Simulation summary

Calculations on AuS2Cl (C222_1) (using the AuS2Br cell parameters) with rVV10 yield a lowest optical phonon at the zone centre (negative if imaginary) of 37.19 cm⁻¹.
With rVV10, we obtain for PtNO2F6 (Cmmm) (at 4.5 GPa) a lowest optical phonon at the zone centre (negative if imaginary) of -50.24 cm⁻¹.
Calculations on GaMn2C (P6_3/mmc) (using the Mo2GaC cell parameters) with PBEsol yield a lowest optical phonon at the zone centre (negative if imaginary) of 55.13 cm⁻¹.
Calculations on MgZnSe2 (P-4m2) (at 2 GPa) with PBEsol yield a lowest optical phonon at the zone centre (negative if imaginary) of 65.84 cm⁻¹, a mean lattice thermal conductivity at 300 K of 11.07 W/(m K), a lattice thermal conductivity across the c axis at 300 K of 11.94 W/(m K), a lattice thermal conductivity along the c axis at 300 K of 9.344 W/(m K) and a mean lattice thermal conductivity at 300 K with a single isotope of each element of 11.52 W/(m K).
Calculations on Ga2Cu2STe3 (C2) (+2% (001) biaxial strain) with PBEsol yield a lowest optical phonon at the zone centre (negative if imaginary) of 61.39 cm⁻¹.
Calculations on NbB4 (Immm) with r2SCAN yield a lowest optical phonon at the zone centre (negative if imaginary) of 312.4 cm⁻¹.
With PBEsol, we obtain for La2S3 (R-3) a lowest optical phonon at the zone centre (negative if imaginary) of 68.10 cm⁻¹, a mean electronic relative permittivity of 5.656, a long-wavelength refractive index (mean over directions) of 2.378 and a birefringence (extraordinary less ordinary index) of -0.171. Experiment gives La2S3 (phase not stated) a refractive index of 2.85 (at 589 nm, only one index listed). Experiment gives La2S3 (γ, Th3P4-defect structure, I-43d) an electronic permittivity of 7.
With LDA, we obtain for RhNb (P4/mmm) (under biaxial strain of +1.6% in the (100) plane, other dimensions fixed) a lowest optical phonon at the zone centre (negative if imaginary) of 149.3 cm⁻¹.
Calculations on Zn2AlNO2 (Cmc21) with PBEsol yield a lowest optical phonon at the zone centre (negative if imaginary) of 111.6 cm⁻¹, a mean electronic relative permittivity of 4.576, a mean lattice thermal conductivity at 300 K of 23.79 W/(m K), a mean lattice thermal conductivity at 300 K with a single isotope of each element of 25.04 W/(m K) and a long-wavelength refractive index (mean over directions) of 2.139.
With r2SCAN+D3(BJ), we obtain for CaClI (C2/m) (+3% [001] uniaxial strain) a lowest optical phonon at the zone centre (negative if imaginary) of 42.68 cm⁻¹.
Calculations on CoGe2 (Cmce) (shear strain of +1.8% between the [001] and [100] directions) with CHGNet 0.3.0 (machine-learned potential) yield a lowest optical phonon at the zone centre (negative if imaginary) of 38.20 cm⁻¹.
With HSE06, we obtain for CuTi3 (Pm-3n) (using the Ti3Au cell parameters) a lowest optical phonon at the zone centre (negative if imaginary) of 114.5 cm⁻¹.
Calculations on V2Ba2Se2OF2 (I4/mmm) (+1.5% [100] uniaxial strain) with SevenNet-0 (machine-learned potential) (remark: not the ground state) yield a lowest optical phonon at the zone centre (negative if imaginary) of -188.3 cm⁻¹.
Calculations on NaBi2TaO6 (R3) (+1.5% biaxial strain in the (10-10) plane) with PBEsol yield a lowest optical phonon at the zone centre (negative if imaginary) of 79.71 cm⁻¹, a mean electronic relative permittivity of 5.519 and a long-wavelength refractive index (mean over directions) of 2.349.
With PBEsol, we obtain for Ga (Cmcm) (at 3 GPa) a lowest optical phonon at the zone centre (negative if imaginary) of 45.75 cm⁻¹.
Calculations on Ge6SSeTe4 (P3m1) (-1% (0001) biaxial strain) with rVV10 yield a lowest optical phonon at the zone centre (negative if imaginary) of 28.88 cm⁻¹.